Simulation summary

When a free-standing (001) film of 6 cation layers cut from polar orthorhombic (Pca21) Hf0.5Zr0.5O2 (polar axis c, Hf and Zr in alternate planes, 1×2 cell, with 2 × (OH⁻ added on the positive face and H⁺ added on the negative face), doped with 2 Sc for Hf and 1 O vacancy per 53 Å² cell, dopants in the outermost cation layer at the polarization's negative face) is calculated with r2SCAN+rVV10 (remark: not checked against measurements), the solution energy (taking up bixbyite Sc2O3 and giving off monoclinic HfO2) is -0.291 eV per Sc.
When an unsupported 6-cation-layer HfO₂ (001) slab cleaved from the monoclinic P21/c phase (2×1 supercell, non-passivated, 2 Sc_Hf and 1 V_O in each 53 Å² cell, dopants placed in the outermost cation layer) is calculated with LDA on r2SCAN+rVV10 geometries (remark: not checked against measurements), the solution energy (taking up bixbyite Sc2O3 and giving off monoclinic HfO2) is -0.265 eV per Sc and the change on doping in the vacuum-level step (face near the dopants minus far face) is -0.27 eV.
When a T-phase (P42/nmc) ZrO₂ (101) film with 6 layers of metal ions and vacuum on both sides (planes indexed in a 3.6 Å × 3.6 Å × 5.2 Å cell, no surface passivation, 2 substitutional Sc (Zr site, 2nd cation layer) and 1 vacant O site per 45 Å² cell) is calculated with PBEsol on r2SCAN+rVV10 geometries (remark: not checked against measurements; the doped film is only metastable), the solution energy (taking up bixbyite Sc2O3 and giving off monoclinic ZrO2) is 0.001 eV per Sc and the change on doping in the vacuum-level step (face near the dopants minus far face) is -0.85 eV.